low-density amorphous InGaZnO₄ (5.53 g/cm³), O atom (bonded to 1 In, 1 Ga and 1 Zn; 3.97 Å from the defect) at interstitial H (charge -1; as a hydroxyl; nearest metals Ga at 2.3 Å, Zn at 2.6 Å, In at 2.8 Å, In at 2.8 Å and Zn at 2.9 Å); r²SCAN (remark: such values missed their lab check; a learned potential made the glass; it may ionize in a larger cell; metals trap two of the electrons, and in HSE06 such forms are almost never as stable as charge +1; includes a lasting rearrangement of the glass); oxygen-17 quadrupolar coupling C_Q: 3.88 MHz; asymmetry parameter of the nuclear quadrupole interaction: 0.51